First-principles data

Task: estimate the HSE result for CoSe2 (space group No. 205) (in the unit cell of CoTe2).
Answer: maximum site-projected spin moment 1.462 μ_B

Q: What does GGA-PBEsol give for Ti2Nb3CN4 (space group Immm) (+2.4% biaxial strain in the (010) plane, other dimensions held) (remark: doubtful)?
A: The strain-induced change in total energy is 25.86 meV per atom.